- MoSi2-type Ti2Pd (I4/mmm), (101) surface, 11.8 Å film: AM05 (remark: doubtful: it includes the strain energy of another functional's geometry) surface energy 2.4 J/m2
- SrPd₂Al (P6₃/mmc), neutral missing aluminum atom, 32-atom supercell: r2SCAN density of states within about 0.4 eV of the Fermi level 0.419 states/eV per atom